Calculated properties

r2SCAN+rVV10 predicts that C2H4 adsorbed on bare monoclinic HfO2(001) (coverage 0.95 per nm², intact) (remark: the surface is metastable, as it has a lower form; a bond of the surface opens) has an E<sub>ads</sub> (negative for stable adsorption) of -1.24 eV.
rev-vdW-DF2 gives the band of the symmetric C-H stretch of CH2 bonded to C and N (mixed with the symmetric C-H stretch of CH3 bonded to C; 2 modes per cell) at the reacting site after the step O-SiMe3* + SiH2(NEt2)2 → O-SiH2(NEt2)* + SiMe3(NEt2) (earlier: SiMe3(NMe2) binds at O-H and loses NMe2 as HNMe2) on (101) surface of α-cristobalite SiO<sub>2</sub> with 4.9 Q³ silanols/nm² (1.6 nm² surface cell) (remark: not checked against measurements; the product may have lower forms) an infrared band strength per cell for out-of-plane polarisation of 12 km/mol.